Simulation summary

- CuMoO4-III (#2), (100) surface plane, 13.9 Å slab: TM (remark: not the ground state; doubtful: it includes the strain energy of another functional's geometry) surface energy 2.60 J/m2
- Ni3GeSe4 (#121), (100) surface plane, 8.1 Å slab: HISS (remark: doubtful: it includes the strain energy of another functional's geometry) surface energy 0.54 J/m2
- Mg2Pd (#140), (100) surface plane, 6.3 Å slab: LDA (remark: doubtful: it includes the strain energy of another functional's geometry) surface energy 1.34 J/m2
- AgCu5 (#65), (100) surface plane, 10.9 Å slab: LDA (remark: doubtful: it includes the strain energy of another functional's geometry) surface energy 1.74 J/m2